Computed values

Sc on the Zr site in monoclinic zirconium dioxide (P2₁/c, No. 14) (charge 0, spin 1/2, about C1 symmetry, nucleus: Zr with 7 O at 2.05 to 2.26 Å, 2.26 Å from the atom with the most spin) was studied in HSE (remark: a lower, rearranged state exists; the isotropic part is numerically unsure by about 3 MHz; the isotropic part lacks core polarization), where its zirconium-91 principal hyperfine coupling (smallest in magnitude) equals 7.58 MHz, its intermediate-magnitude principal value of the ⁹¹Zr hyperfine tensor equals 8.27 MHz and its ⁹¹Zr hyperfine interaction tensor eigenvalue of greatest magnitude equals 9.48 MHz.

Zr on the Ga site next to interstitial O in β-gallium(III) oxide (C2/m, No. 12) (charge 0, spin 1/2, on the Ga site with 6 O at a mean 2.00 Å, about C1 symmetry, nucleus: Zr with 7 O at 2.05 to 2.24 Å, part of the defect, 2.08 Å from the atom with the most spin) was studied in HSE (remark: this charge is never the stable one; the isotropic part is numerically unsure by about 3 MHz; the isotropic part lacks core polarization), where its zirconium-91 principal hyperfine coupling (smallest in magnitude) equals 14.6 MHz, its intermediate-magnitude principal value of the ⁹¹Zr hyperfine tensor equals 16.3 MHz and its ⁹¹Zr hyperfine interaction tensor eigenvalue of greatest magnitude equals 17.2 MHz.

Al on the Hf site next to Y on the Hf site in ordered Hf₀.₅Zr₀.₅O₂ (Pc, No. 7) (polar orthorhombic phase, Hf and Zr in alternate (001) planes, charge -1, spin 1/2, about C1 symmetry, nucleus: Zr with 7 O at 2.06 to 2.33 Å, 3.62 Å from the atom with the most spin) was studied in HSE (remark: this charge is never the stable one; the isotropic part is numerically unsure by about 3 MHz; the isotropic part lacks core polarization), where its zirconium-91 principal hyperfine coupling (smallest in magnitude) equals 1.43 MHz, its intermediate-magnitude principal value of the ⁹¹Zr hyperfine tensor equals 2.63 MHz and its ⁹¹Zr hyperfine interaction tensor eigenvalue of greatest magnitude equals 2.85 MHz.

Within HSE, Zr on the Si site next to an interstitial K atom in α-quartz silicon dioxide (P3₂21, No. 154) (charge 0, spin 1/2, about C1 symmetry, nucleus: Zr with 4 O at 1.98 to 2.03 Å, part of the defect and with the most spin) (remark: hardly checked against measurements for such a metal; this charge is never the stable one; much of the isotropic part may be the PAW potential's error; the isotropic part is numerically unsure by about 3 MHz; the orbital term is left out, and may be large; the isotropic part lacks core polarization) is found to have a zirconium-91 principal hyperfine coupling (smallest in magnitude) of -345 MHz, an intermediate-magnitude principal value of the ⁹¹Zr hyperfine tensor of -352 MHz and a ⁹¹Zr hyperfine interaction tensor eigenvalue of greatest magnitude of -369 MHz.